Simulation summary

* strontium iridium arsenide (Sr2Ir3As4) [Fmmm, #69]: r²SCAN real part of the dielectric function at 633 nm 16, dielectric loss factor ε″ at 633 nm wavelength 12
* Ba2AuGa4Al3 [P-4m2]: r²SCAN real part of the dielectric function at 633 nm 1.1, dielectric loss factor ε″ at 633 nm wavelength 23
* La4In2O [I4/mmm]: r²SCAN real part of the dielectric function at 633 nm -0.78, dielectric loss factor ε″ at 633 nm wavelength 15
* ordered Zr0.8Ti0.2N [I4/m, #87]: r²SCAN real part of the dielectric function at 633 nm -12, dielectric loss factor ε″ at 633 nm wavelength 2.7
* Ca3Mg9Rh2 [Immm]: r²SCAN real part of the dielectric function at 633 nm -11, dielectric loss factor ε″ at 633 nm wavelength 9.8
* barium palladium zinc antimonide (Ba2Pd4ZnSb3) [P-4m2, #115]: r²SCAN real part of the dielectric function at 633 nm -6.3, dielectric loss factor ε″ at 633 nm wavelength 11
* Nd2Zn5Sn intermetallic [Cmcm, #63]: r²SCAN real part of the dielectric function at 633 nm -1.5, dielectric loss factor ε″ at 633 nm wavelength 18
* Zn7Al2 intermetallic [P-31m, #162]: r²SCAN real part of the dielectric function at 633 nm -32, dielectric loss factor ε″ at 633 nm wavelength 9.5